Q: What does optB88-vdW//rev-vdW-DF2 give for CHCHCHCHC* → CHCCHCHC* + H* on Al/Cu-terminated η2-CuAl(001) (axes b < c < a) (remark: not checked against measurements)?
A: The reaction energy (each species adsorbed separately) is 0.26 eV.